Computed values

Calculations on CH$_2$C(C)CH$_2$(a) → CH$_2$C(C)CH(a) + H(a) on the Ru(10-15) facet with RPBE//rev-vdW-DF2 (remark: not checked against measurements) yield a reaction energy (each species adsorbed separately) of 0.62 eV.